Computed values

Compound & Symmetry & Case & Method & Remark & Migration barrier for O by vacancies along the easiest path, by a learned potential [eV] \\
\hline
cubic Li$_{3}$TaO$_{4}$ & I-43m, cubic & ion: O, by: vacancy, directions: 1 & a learned potential (on structures that it relaxed and DFT didn't) & here with no correction for the supercell's size & 2.33 \\